Within r2SCAN+U, CoB₂S₄O₁₆ (P2₁/c) is found to have a DOS effective mass md* of the conduction band of 22 m_e, a 300 K effective density of conduction-band states NC of 2.5e+21 per cm³, an energy separation to the next conduction band of the same spin of 0.93 eV, a hole effective mass of 35 m_e, a m*_DOS,h of 12 m_e and a Nv at 300 K of 1.1e+21 per cm³.

Within r2SCAN, SrMgZn₂O₄ (I-42m) is found to have a DOS effective mass md* of the conduction band of 0.28 m_e, a 300 K effective density of conduction-band states NC of 3.8e+18 per cm³, an energy offset of the second conduction band from the first of 3.57 eV, a hole effective mass of 2.3 m_e, a m*_DOS,h of 6.2 m_e and a Nv at 300 K of 3.9e+20 per cm³.

Y₇ScO₁₂ (C2/c) was studied in r2SCAN, where its DOS effective mass md* of the conduction band equals 0.64 m_e, its 300 K effective density of conduction-band states NC equals 1.3e+19 per cm³, its energy offset of the second conduction band from the first equals 0.49 eV, its hole effective mass equals 5.0 m_e, its m*_DOS,h equals 12 m_e and its Nv at 300 K equals 1.1e+21 per cm³.

Within r2SCAN+U, Rb₃Pb₂CoF₉ (P-3m1) is found to have a DOS effective mass md* of the conduction band of 5.8 m_e, a 300 K effective density of conduction-band states NC of 3.5e+20 per cm³, an energy separation to the next conduction band of the same spin of 0.22 eV, a hole effective mass of 25 m_e, a m*_DOS,h of 17 m_e and a Nv at 300 K of 1.8e+21 per cm³.